First-principles data

Formula  Symmetry  Functional  Rhodium electric field gradient (Vzz) [×10²¹ V/m²]
Ca2RhIr3Sn4  P-4m2  r2SCAN  2.02